{"formula": "Mg2NiCuGa4", "sg": "Amm2", "xc": "r2SCAN meta-GGA", "colour CIELAB (L*)": 81, "colour CIELAB (a*)": -1, "colour CIELAB (b*)": -2, "colour CIELAB (C*)": 2}
{"formula": "monoclinic PmCeLi2Se4", "sg": "P2/m", "xc": "r2SCAN shifted to the HSE06 gap", "refractive index at 589 nm (perpendicular to the bc plane)": 2.34, "refractive index at 589 nm (along b)": 2.45, "refractive index at 589 nm (along c)": 2.46}
{"formula": "orthorhombic RhSbO4", "sg": "Pnc2", "xc": "r2SCAN meta-GGA", "electrons per atom (filled shells, O 2p)": 5.0, "band centre from the valence band top (filled shells, O 2p) [eV]": -4.81}
{"formula": "tetragonal In3Pd12W", "sg": "P4/mmm", "xc": "r2SCAN meta-GGA", "mean interband ε2 from 800 to 2500 nm": 50}